According to PET-MAD-S 1.6 (machine-learned potential), hcp Ru in P63/mmc (+2.25% biaxial strain in the (0001) plane, other dimensions held) (remark: without LO-TO splitting) has a highest Γ-point phonon frequency of 218 cm⁻¹.
At the GGA-PBE level, rhombohedral strontium carbodiimide in R-3m, rhombohedral (same cell size and shape as CaCN2) (remark: without LO-TO splitting) shows a highest Γ-point phonon frequency of 2139 cm⁻¹.
According to GGA-PBE, tetragonal ordered Hf0.5Zr0.5O2 in P-4m2, tetragonal ((001)-plane biaxial strain: +1%) (remark: without LO-TO splitting) has a highest Γ-point phonon frequency of 630 cm⁻¹.
At the GGA-PBEsol level, Sn2GeSiO8 in P2/m (-3% biaxial strain in the (001) plane, other dimensions held) (remark: without LO-TO splitting) shows a highest Γ-point phonon frequency of 914 cm⁻¹.